First-principles data

Lu2AsTe in P63/mmc, No. 194 by r2SCAN+rVV10 -> ρ 9.29 g/cm^3, formation energy with respect to competing phases -77 meV per atom, energy of cohesion 5.30 eV/atom, Fermi-level density of states 0.40 per eV per atom
HfMoTc2 in Fm-3m, No. 225 by r²SCAN -> G-modulus 116 GPa, modulus of elasticity in tension 300 GPa
Zr3V2Sn3 in P63/mcm, No. 193 by r²SCAN -> ΔHf -0.5 eV/atom
YTcRu in Cmcm, (112) surface by r²SCAN -> γ_surf 2.1 J m-2
Mn4Ni3As4 in P-43m, No. 215 by r²SCAN -> site magnetic moment (max.) 3.91 Bohr magnetons, magnetic polarization J 1.11 T, magnitude of the spin polarisation P at the Fermi energy 68 %, energy of the lowest non-ferromagnetic order relative to the ferromagnetic state 55 meV per magnetic atom
Ca2BN2Cl in R-3m, No. 166, (10-17) face by r²SCAN -> γ_surf 0.7 J m-2
HfTaZnGa4Ge in Pmm2, No. 25 by r²SCAN -> G-modulus 92 GPa, modulus of elasticity in tension 223 GPa
PdU2S4 in Fdd2, No. 43 by r²SCAN -> ρ 7.82 g/cm^3, formation energy with respect to competing phases -23 meV per atom, energy of cohesion 5.43 eV/atom